First-principles data

When an In atom (neighbours O at 2.06, 2.08, 2.12, 2.12 and 2.39 Å; nearest metal In at 3.10 Å; 2.15 Å from the defect) at an O vacancy (charge +2; the missing O was bonded to 3 In and 1 Ga; nearest metals In at 2.2 Å, In at 2.3 Å, Ga at 2.4 Å, In at 2.5 Å and In at 3.3 Å) in amorphous multicomponent oxide with In, Ga and Zn cations in a mole ratio of 2:1:1 is calculated with r2SCAN ΔSCF (remark: not checked against measurements; a learned potential made the glass; without the cell's charged background, about 0.2 eV higher per unit of positive charge), the ΔBE(In 3d) relative to the In mean in the defect-free film is 0.59 eV.
We ran TASK on r2SCAN+rVV10 geometries on a shorted capacitor of tetragonal (P4mm) BaTiO3 (001) on SrO-ended SrRuO3(001) and under Au(001) (N = 17 cation planes, TiO2 termination, cubic-perovskite SrRuO3 and fcc Au strained into registry with the film, abrupt monodomain model, P down obtained spontaneously from P up) (remark: not checked against measurements; sensitive to the k-mesh; a band edge is near the Fermi level in r2SCAN+rVV10, so carriers may spill into the film) and found that its electric field across the film thickness (negative when opposing the polarisation) is -0.1 MV/cm.
We ran harmonic transition-state theory on r2SCAN+rVV10//rev-vdW-DF2 on Si(CH3)3(N(C(CH3)(NCH3))(CH3))* → Si(CH3)2(N(C(CH3)(NCH3))(CH3))* + CH3* over Co(0001) (remark: the same calculation in rev-vdW-DF2 missed its lab check on barriers) and found that its base-10 logarithm of the forward reaction rate constant in s⁻¹ at 200 °C is 3.8, its base-10 logarithm of the forward reaction rate constant in s⁻¹ at 300 °C is 5.2, its base-10 logarithm of the forward reaction rate constant in s⁻¹ at 400 °C is 6.2, its log10 of the site-normalized backward rate constant in s⁻¹ at unit coverages, 300 °C is -2.3 and its log10 of the reaction probability per incident gas molecule at 300 °C is -1.6.
We ran optB88-vdW//rev-vdW-DF2 on the step Rh(acac)(CO)2* → Rh(acac)(CO)* + CO* on an Rh(211) slab carrying 5.6 preadsorbed CH3 per nm² (1.78 nm² cell, acac: acetylacetonate) (remark: the same calculation in rev-vdW-DF2 missed its lab check on clean surfaces' barriers) and found that its activation energy from the adsorbed reactant is 0.08 eV, its ETS − E(gas-phase reactant) is -2.25 eV and its ΔEa,app (covered − clean), with gas-phase reference states is 1.72 eV.
We ran r2SCAN+rVV10 on a Cl atom (in Cl2MoO; bonded to Mo, and to Si of the surface) of reacted MoOCl4 (split into Cl2MoO (on Co and Si), Cl (on Si) and Cl (on Co and Si)) on adsorbate-free (111) surface of CoSi2 with Si/Co/Si as its top three atomic layers (0.91 nm⁻² coverage) (remark: other products may be lower) and found that its r(Cl-Mo) is 2.76 Å, its adsorbate–surface Cl–Si bond length is 2.17 Å and its vertical distance above the highest heavy atom of the adsorbate-free surface is 2.2 Å.
When an AbC CbA antiparallel heterostructure with MgBr2 as the upper layer and SnSe2 as the lower layer (stacking order: bottom → top, anions: uppercase, in-plane lattices: strained to match) is calculated with r2SCAN+rVV10 (remark: not checked against measurements), the total energy relative to the AbC AcB stacking is 58.73 meV per unit cell, the perpendicular distance between facing atomic planes of neighbouring layers is 3.901 Å and the potential step ΔV (upper minus lower vacuum) is 45.3 mV.
When the aqueous oxidation of the Si(OH)-Si back bond at a corner site of an H-capped Si10 cluster modelling silicon (111), by ClO⁻ (3 additional explicit water molecules, 1 M etchant, single-step oxidation) is calculated with PBE0-D3(BJ)/SMD//B3LYP-D4 (remark: this method missed its lab check), the G(reactant complex) − G(separated reactants) at 25 °C is 9.9 kJ mol⁻¹, the Gibbs energy of the transition state relative to the separated reactants (2 Si-O bonds form, Si-Si breaks and O-Cl breaks, 25 °C) is 42.7 kJ/mol and the product-complex free energy at 25 °C, referenced to the free reactants is -436.9 kJ mol⁻¹.
When gaseous GeH2MeCl (name: chloro(methyl)germane) is calculated with G0W0@ωB97X-D3(BJ)//ωB97X-D3(BJ) (remark: not checked against measurements), the EB of occupied level 8 (numbered from the HOMO, degenerate levels grouped) is 23.1 eV and the EB of occupied level 9 (numbered from the HOMO, degenerate levels grouped) is 24.7 eV.
We ran ωB97M-V//ωB97X-D3(BJ) on gaseous V(SMe)3 (name: tris(methanethiolato)vanadium) (remark: not checked against measurements) and found that its adiabatic ionization energy (AIE) including structural rearrangement of the cation is 7.46 eV.
We ran HSE06 ΔSCF on r2SCAN geometries on a complex of substitutional aluminum on the zirconium site and substitutional yttrium on the zirconium site in monoclinic zirconium dioxide (space group P2_1/c) (charge -2, atom: Y with 7 O at 2.17 to 2.43 Å, part of the defect) (remark: such values missed their lab check, which had only other elements) and found that its Y 3d core-level shift with respect to Y_Zr in the -1 charge state is 0.10 eV.
When atomic F on the Cu(100) surface (1.7 F atoms/nm², most stable site) is calculated with r2SCAN+rVV10 on rescaled rev-vdW-DF2 geometries (remark: the same calculation in rev-vdW-DF2 missed its lab check on pure metals; has an imaginary mode, so a lower structure may lie near), the F adsorption energy relative to gas-phase HF − ½ H2, negative when exothermic is -0.56 eV.
We ran r2SCAN on HSE06 geometries on a complex of substitutional aluminum on the silicon site and substitutional fluorine on the oxygen site in zircon-type ZrSiO4 (charge -1, spin 1/2, about Cs symmetry, nucleus: F with 1 Al at 1.74 Å and 2 Zr at 2.25 to 2.36 Å, part of the defect, 2.25 Å from the atom with the most spin) and found that its atomic spin population (Voronoi partitioning) is 0.034 electrons.
We ran PBEsol ΔSCF on r2SCAN+rVV10 geometries on a C atom (bonded to 3 H and Ga) of intact adsorbed GaMe3 on AlN(0001), with three F for every four top Al atoms (coverage 1.00 per nm²) (remark: its lab check passed, but had no case like this; the slab has an unscreened polarization field; the slab's own field lowers the top's lines by roughly 0.55 eV against the substrate's; at best metastable, as a reacted form is lower; a bond of the surface opens) and found that its C 1s binding energy (referenced to the vacuum level of the adsorbate-free surface, calibrated to one measured line) is 289.66 eV.
When dissociation of adsorbed Mo(C6H6)2 into adsorbed Mo(C6H6) and C6H6 on the Si-terminated (112) surface of tetragonal MoSi2 carrying 4.8 CH3 per nm² (lateral cell area: 1.65 nm²) is calculated with optB88-vdW//rev-vdW-DF2 (remark: the same calculation in rev-vdW-DF2 missed its lab check on clean surfaces' barriers; the barrier may be too high, as the path starts above the reactants' lowest state; the layer rearranges into a higher form than its reference, and a lower one may exist; the path may rise further; only an estimate, as no saddle converged), the activation energy from the adsorbed reactant is 0.79 eV and the ETS − E(gas-phase reactant) is 0.04 eV.
We ran LAK ΔSCF on r2SCAN geometries on an In atom (with a share of the trapped electrons; neighbours O at 2.07, 2.12 and 2.35 Å; nearest metal Zn at 2.63 Å; 3.38 Å from the defect) at interstitial H (charge -1; as a hydroxyl; nearest metals Zn at 2.4 Å, Zn at 2.5 Å, Zn at 2.6 Å, Zn at 2.8 Å and In at 3.3 Å) in amorphous indium-zinc oxide (1:1 In:Zn) (remark: not checked against measurements; a learned potential made the glass; it may ionize in a larger cell; metals trap two of the electrons, and in HSE06 such forms are almost never as stable as charge +1; without the cell's charged background, about 0.2 eV higher per unit of positive charge) and found that its ΔBE(In 3d) relative to the In mean in the defect-free film is -1.06 eV.
When Mn at the Rh/TiN coincidence phase boundary with (111) planes facing each other and N-terminated TiN (one impurity atom per 1.00 nm², near-coincidence match of 16:13 surface cells, in-plane rotation 13.9°, misfit accommodated by straining TiN -0.4% and -0.4%) is calculated with GGA-PBEsol (remark: not checked against measurements; an idealized interface, with no sites tried inside the TiN), the ΔE_seg for the most stable segregation site, bulk Rh substitutional reference (negative = attractive) is -0.53 eV.
When the etch step SF4(g) → F (on 2 In) + SF3 (on 1 O) (SF4 breaking its S-F bond) on clean (111) face of In2O3 in the bixbyite structure (1.78 nm² slab model) is calculated with RPBE//r2SCAN+rVV10 (remark: not checked against measurements), the energy change on adsorption of the intact reactant (negative if bound) is 0.28 eV and the ΔE_rxn from isolated reactants to product is -0.95 eV.
We ran r2SCAN + T-matrix and Boltzmann transport on Co on Hf's site in monoclinic HfO2 (space group P21/c) (charge -2, 3 unpaired electrons, no free-carrier scattering, 1e20 defects/cm³, averaged over directions) (remark: this method missed its lab check on dopants that give free carriers; the defect's scattering is probably a little low; leaves out scattering by the defect's spin or reorientation; the host's anharmonic force constants fit less well than usual) and found that its lattice thermal conductivity (LTC) at T = 200 K is 16.8 W/(m·K), its lattice thermal conductivity (LTC) at T = 400 K is 8.54 W/(m·K) and its lattice thermal conductivity (LTC) at T = 600 K is 5.91 W/(m·K).
We ran r2SCAN with semicore states on an O atom (bonded to 2 Ga and 2 Zn at 1.96 to 2.07 Å) in amorphous gallium-zinc oxide (5:1 Ga:Zn) (non-defective cell, melt-quench realization 4) (remark: such values missed their lab check; a learned potential made the glass; the sign means little, as η is near 1) and found that its ¹⁷O quadrupolar coupling constant C_Q is -1.92 MHz.
We ran r2SCAN on HSE06 geometries on a complex of substitutional magnesium on the boron site and a nitrogen-on-boron antisite defect in h-boron nitride (space group P6_3/mmc) (at the measured lattice, charge +2, spin 1/2, about C1 symmetry, nucleus: N with 2 B at 1.39 to 1.42 Å and 1 Mg at 1.94 Å, 2.66 Å from the atom with the most spin) (remark: in a test radical the isotropic part was over 25% off the all-electron value) and found that its a_iso(¹⁴N) is 35.6 MHz and its dipolar hyperfine coupling T of ¹⁴N (A∥ = A_iso + 2T) is 9.79 MHz.
We ran transition-state theory on r2SCAN+rVV10 on the reaction Sn-O + HF → Sn-F + H-O of one molecule with one Sn-O bond in ZnSnO3 glass (attack on the Sn of an SnO6 unit at one 2.05 Å bond chosen for a low saddle point, leaving O shared by 3 Sn at 109° and 144° to that bond) (remark: not checked against measurements; a learned potential made the glass; may be several orders of magnitude too high; the search is unsure in glasses with a metal; rough, as the saddle's unstable mode wasn't resolved; the attacked bond doesn't fully break; the energy may include a settling of the glass; no tunnelling or back reaction) and found that its common logarithm of the rate per bond in s⁻¹ at sorption equilibrium with 1 bar of gas at 25 °C is 7.3.
When an As vacancy with added F near the interface of Al2O3 on InAs(001) terminated by In (2.0 Å inside InAs from interface 1, the cation-terminated top InAs (001) surface capped by Al2O3) is calculated with HISS (remark: one site in one model; shallow levels aren't counted; includes a wider rearrangement of the stack; its depth differs with its charge), the equilibrium defect charge state across the full band gap of InAs is 2 e.
We ran G0W0@ωB97X-D3(BJ)//ωB97X-D3(BJ) on gaseous GaH(OH)2 (name: hydridodihydroxogallium) (remark: not checked against measurements) and found that its EB of occupied level 8 (numbered from the HOMO, degenerate levels grouped) is 26.6 eV, its EB of occupied level 9 (numbered from the HOMO, degenerate levels grouped) is 27.0 eV and its EB of occupied level 10 (numbered from the HOMO, degenerate levels grouped) is 30.7 eV.
When the etch reaction MgF2(s) + 2 iPrOH(g) → Mg(OiPr)2(g) + 2 HF(g) of MgF2 (bulk) (space group P42/mnm) is calculated with rev-vdW-DF2//r2SCAN+rVV10 (remark: only r2SCAN+rVV10 has a lab check's verdict), the overall reaction energy per removed atom is 5.15 eV.